Computed values

Task: estimate the PBEsol result for La substituting for Ca in CaHF in F-43m (1 in 8).
Answer: lattice constant a 5.452 Å, mean distance from the doped site to its 8 nearest neighbours 2.413 Å and change in volume per atom 3.046 %

Q: What does PBEsol give for N substituting for C (site 4 of 5) in Hf2Ta2VC5 in R3m (6.67% N)?
A: The lattice constant a is 3.147 Å, the lattice constant c is 38.29 Å, the mean distance from the doped site to its 6 nearest neighbours is 2.269 Å and the change in volume per atom is -0.335 %.